{"compound": "HgCd₂SSe₂", "space_group": "P3m1, trigonal", "method": "PBEsol+D3", "E_form [eV per atom]": -0.46}
{"compound": "YInCO", "space_group": "P6₃mc, hexagonal", "method": "DFT-HSE06", "E_form [eV per atom]": -1.22}